[transition-state theory with Eckart tunneling on ωB97M-V//ωB97X-D3(BJ)] gas-phase reaction Ru(C2H5)Cp(CO)2 + SiH3NHSiH3 → Ru(N(SiH3)2)Cp(CO)2 + C2H6, second reactant: a molecular model of an imide bridge; surface modeled: silicon nitride (remark: not checked against measurements; one step's saddle wasn't found in DFT): log₁₀ reaction probability per collision (100 °C, high-pressure limit) = -32.8, log₁₀ reaction probability per collision (200 °C, high-pressure limit) = -27.2, log₁₀ reaction probability per collision (300 °C, high-pressure limit) = -23.6, log₁₀ reaction probability per collision (400 °C, high-pressure limit) = -21.0
[transition-state theory with Eckart tunneling on ωB97M-V//ωB97X-D3(BJ)] exchange reaction In(CH3)3(g) + SiF4(g) → In(CH3)2F(g) + SiF3CH3(g) (remark: not checked against measurements): log₁₀ reaction probability per collision (100 °C, high-pressure limit) = -13.7, log₁₀ reaction probability per collision (200 °C, high-pressure limit) = -12.0, log₁₀ reaction probability per collision (300 °C, high-pressure limit) = -10.8, log₁₀ reaction probability per collision (400 °C, high-pressure limit) = -10.0
[transition-state theory with Eckart tunneling on ωB97M-V//ωB97X-D3(BJ)] reaction of Ru(NH2)2F3 with NH3 to form Ru(NH2)3F2 and HF in the gas phase (remark: this method missed its lab check on rates): log₁₀ reaction probability per collision (100 °C, high-pressure limit) = -5.6, log₁₀ reaction probability per collision (200 °C, high-pressure limit) = -5.3, log₁₀ reaction probability per collision (300 °C, high-pressure limit) = -5.2, log₁₀ reaction probability per collision (400 °C, high-pressure limit) = -5.0
[transition-state theory with Eckart tunneling on ωB97M-V//ωB97X-D3(BJ)] the gas-phase reaction Mo(MeCp)(CO)(NO) + Si(NH2)(OSiH3)3 → MoH(NHSi(OSiH3)3)(MeCp)(CO)(NO), second reactant: a molecular model of an amino group on oxide; surface modeled: silicon oxynitride (remark: not checked against measurements; overstated, as the saddle lies below the reactants; the pair may be trapped as a complex): log₁₀ reaction probability per collision (100 °C, high-pressure limit) = -6.6, log₁₀ reaction probability per collision (200 °C, high-pressure limit) = -7.0, log₁₀ reaction probability per collision (300 °C, high-pressure limit) = -7.2, log₁₀ reaction probability per collision (400 °C, high-pressure limit) = -7.4
[transition-state theory with Eckart tunneling on ωB97M-V//ωB97X-D3(BJ)] the gas-phase silylation W((CH3)3CN)2(N(CH3)2)2 + SiH4 → W((CH3)3CN)2(N(CH3)2)(SiH3) + HN(CH3)2 (remark: not checked against measurements): log₁₀ reaction probability per collision (100 °C, high-pressure limit) = -23.8, log₁₀ reaction probability per collision (200 °C, high-pressure limit) = -19.7, log₁₀ reaction probability per collision (300 °C, high-pressure limit) = -16.9, log₁₀ reaction probability per collision (400 °C, high-pressure limit) = -15.0
[transition-state theory with Eckart tunneling on ωB97M-V//ωB97X-D3(BJ)] reaction of SiHI2NH2 with NH3 to form SiI2(NH2)2 and H2 in the gas phase (remark: this method missed its lab check on rates): log₁₀ reaction probability per collision (100 °C, high-pressure limit) = -22.2, log₁₀ reaction probability per collision (200 °C, high-pressure limit) = -18.8, log₁₀ reaction probability per collision (300 °C, high-pressure limit) = -16.5, log₁₀ reaction probability per collision (400 °C, high-pressure limit) = -14.8
[transition-state theory with Eckart tunneling on ωB97M-V//ωB97X-D3(BJ)] gas-phase abstraction reaction of H atoms with Al(C2H5)3 to give Al(CH3CH)(C2H5)2 and H2: log₁₀ reaction probability per collision (100 °C, high-pressure limit) = -4.0, log₁₀ reaction probability per collision (200 °C, high-pressure limit) = -3.6, log₁₀ reaction probability per collision (300 °C, high-pressure limit) = -3.2, log₁₀ reaction probability per collision (400 °C, high-pressure limit) = -3.0
[transition-state theory with Eckart tunneling on ωB97M-V//ωB97X-D3(BJ)] exchange reaction InF3(g) + SiCl(CH3)3(g) → InClF2(g) + SiF(CH3)3(g) (remark: not checked against measurements; overstated, as the saddle lies below the reactants): log₁₀ reaction probability per collision (100 °C, high-pressure limit) = -0.1, log₁₀ reaction probability per collision (200 °C, high-pressure limit) = -0.6, log₁₀ reaction probability per collision (300 °C, high-pressure limit) = -1.3, log₁₀ reaction probability per collision (400 °C, high-pressure limit) = -1.9
[transition-state theory with Eckart tunneling on ωB97M-V//ωB97X-D3(BJ)] reaction of SiCl3I with HI to form SiCl2I2 and HCl in the gas phase (remark: this method missed its lab check on rates): log₁₀ reaction probability per collision (100 °C, high-pressure limit) = -29.2, log₁₀ reaction probability per collision (200 °C, high-pressure limit) = -23.9, log₁₀ reaction probability per collision (300 °C, high-pressure limit) = -20.3, log₁₀ reaction probability per collision (400 °C, high-pressure limit) = -17.8
[transition-state theory with Eckart tunneling on ωB97M-V//ωB97X-D3(BJ)] the gas-phase oxidative addition W(CO)5 + H2S → WH(SH)(CO)5 (remark: this method missed its lab check on rates; overstated, as the saddle lies below the reactants; may be far slower at low pressure): log₁₀ reaction probability per collision (100 °C, high-pressure limit) = -0.4, log₁₀ reaction probability per collision (200 °C, high-pressure limit) = -0.9, log₁₀ reaction probability per collision (300 °C, high-pressure limit) = -1.3, log₁₀ reaction probability per collision (400 °C, high-pressure limit) = -1.6
[transition-state theory with Eckart tunneling on ωB97M-V//ωB97X-D3(BJ)] gas-phase reaction of Ta(CH3)3Cl2 with CH3C(O)OH to form Ta(CH3C(O)O)(CH3)2Cl2 by proton transfer and CH4 elimination (remark: this method missed its lab check on rates): log₁₀ reaction probability per collision (100 °C, high-pressure limit) = -6.9, log₁₀ reaction probability per collision (200 °C, high-pressure limit) = -6.8, log₁₀ reaction probability per collision (300 °C, high-pressure limit) = -6.7, log₁₀ reaction probability per collision (400 °C, high-pressure limit) = -6.7
[transition-state theory with Eckart tunneling on ωB97M-V//ωB97X-D3(BJ)] exchange reaction SiHCl3(g) + BBr3(g) → SiBrCl3(g) + BHBr2(g) (remark: not checked against measurements): log₁₀ reaction probability per collision (100 °C, high-pressure limit) = -20.6, log₁₀ reaction probability per collision (200 °C, high-pressure limit) = -17.4, log₁₀ reaction probability per collision (300 °C, high-pressure limit) = -15.4, log₁₀ reaction probability per collision (400 °C, high-pressure limit) = -13.9
[transition-state theory with Eckart tunneling on ωB97M-V//ωB97X-D3(BJ)] the gas-phase ligand exchange Ru(MeCp)2 + AlCl3 → Ru(MeCp)Cl + Al(MeCp)Cl2 (remark: not checked against measurements; in ωB97M-V at 300 °C it's limited by the products' separation, so only an upper bound): log₁₀ reaction probability per collision (100 °C, high-pressure limit) = -31.4, log₁₀ reaction probability per collision (200 °C, high-pressure limit) = -24.3, log₁₀ reaction probability per collision (300 °C, high-pressure limit) = -19.8, log₁₀ reaction probability per collision (400 °C, high-pressure limit) = -16.5
[transition-state theory with Eckart tunneling on ωB97M-V//ωB97X-D3(BJ)] the gas-phase oxidative addition CoCl2 + SiH2Cl2 → Co(SiH2Cl)Cl3 (remark: this method missed its lab check on rates; needs a change of spin, so may be far slower; may be far slower at low pressure; a path in another spin may be far faster): log10 of the reaction probability per collision (100 °C, sextet path, high-pressure limit) = -60.3, log10 of the reaction probability per collision (200 °C, sextet path, high-pressure limit) = -48.4, log10 of the reaction probability per collision (300 °C, sextet path, high-pressure limit) = -40.6, log10 of the reaction probability per collision (400 °C, sextet path, high-pressure limit) = -35.1
[transition-state theory with Eckart tunneling on ωB97M-V//ωB97X-D3(BJ)] the gas-phase oxidative addition Ir(Me-amd)(CO) + CH4 → IrH(Me-amd)(CH3)(CO), Me-amd: N,N'-dimethylacetamidinate (remark: this method missed its lab check on rates; in ωB97M-V at 300 °C it's limited by collisions, so only an upper bound; overstated, as the saddle lies below the reactants; may be far slower at low pressure): log₁₀ reaction probability per collision (100 °C, high-pressure limit) = 0.0, log₁₀ reaction probability per collision (200 °C, high-pressure limit) = 0.0, log₁₀ reaction probability per collision (300 °C, high-pressure limit) = 0.0, log₁₀ reaction probability per collision (400 °C, high-pressure limit) = -0.1
[transition-state theory with Eckart tunneling on ωB97M-V//ωB97X-D3(BJ)] vapor-phase silylation Pt(acac)2 + SiH2Cl2 → Pt(SiHCl2)(acac) + Hacac, Hacac: acetylacetone (enol), acac: acetylacetonate (remark: not checked against measurements): log₁₀ reaction probability per collision (100 °C, high-pressure limit) = -19.0, log₁₀ reaction probability per collision (200 °C, high-pressure limit) = -16.0, log₁₀ reaction probability per collision (300 °C, high-pressure limit) = -14.0, log₁₀ reaction probability per collision (400 °C, high-pressure limit) = -12.6